Formula; System; Theory; Remark; Result
bare CoSi2(111), ending in a Si-Co-Si trilayer; ordered monolayer of the thiol C12H26S (R-SH → RS* + ½ H2, R = dodecyl); BEEF-vdW on rev-vdW-DF2 geometries; this kind of calculation missed its lab check; most favourable monolayer density in terms of energy per molecule (of 3.28, 4.1 and 5.47) 3.28 molecules/nm²
clean (100) facet of MgO; ordered monolayer of the carboxylic acid C7H6O2 (R-COOH → RCOO* + H*, R = phenyl, H* on a surface anion); BEEF-vdW on rev-vdW-DF2 geometries; this kind of calculation missed its lab check; most favourable monolayer density in terms of energy per molecule (of 3.25, 3.79 and 4.55) 3.79 molecules/nm²
clean (110) facet of NiAl; ordered monolayer of the thiol C2H6S (R-SH → RS* + ½ H2, R = ethyl); BEEF-vdW on rev-vdW-DF2 geometries; this kind of calculation missed its lab check; grafting density σ with the lower energy per molecule (tested at 3.46 and 4.33) 3.46 molecules/nm²
bare monoclinic HfO2(001); ordered monolayer of the alcohol C10H5F17O (R-OH → RO* + H*, R = 1H,1H,2H,2H-perfluorodecyl, H* on a surface anion); rev-vdW-DF2; "this kind of calculation missed its lab check; at one density or more, the reference surface relaxed to a lower form"; most favourable monolayer density in terms of energy per molecule (of 1.9, 2.53 and 3.79) 1.90 molecules/nm²
bare tetragonal SrTiO3(001), SrO-ended; ordered monolayer of the alcohol C8H18O (R-OH → RO* + H*, R = octyl, H* on a surface anion); BEEF-vdW on rev-vdW-DF2 geometries; this kind of calculation missed its lab check; grafting density σ with the lower energy per molecule (tested at 3.3 and 4.95) 3.30 molecules/nm²
clean (10-10) facet of GaN; ordered monolayer of the phosphonic acid C2H7O3P (R-PO(OH)2 → RPO3H* + H*, R = ethyl, H* on a surface anion); optB88-vdW on rev-vdW-DF2 geometries; "this kind of calculation missed its lab check; at one density or more, protons moved, so the layer isn't quite the equation's product"; most favourable monolayer density in terms of energy per molecule (of 2.43, 3.04 and 4.06) 3.04 molecules/nm²
clean (110) facet of RuAl; ordered monolayer of the carboxylic acid C12H25NO2 (R-COOH → RCOO* + ½ H2, R = 11-aminoundecyl); optB88-vdW on rev-vdW-DF2 geometries; "this kind of calculation missed its lab check; r2SCAN+rVV10's magnetism here may be an artefact"; most favourable monolayer density in terms of energy per molecule (of 3.19, 3.99 and 5.32) 5.32 molecules/nm²
bare rutile TiO2(110); ordered monolayer of the thiol C10H5F17S (R-SH → RS* + H*, R = 1H,1H,2H,2H-perfluorodecyl, H* on a surface anion); r2SCAN+rVV10 on rev-vdW-DF2 geometries; "this kind of calculation missed its lab check; sensitive to the slab's thickness; at one density or more, protons moved, so the layer isn't quite the equation's product"; most favourable monolayer density in terms of energy per molecule (of 2.09, 2.61 and 3.49) 2.09 molecules/nm²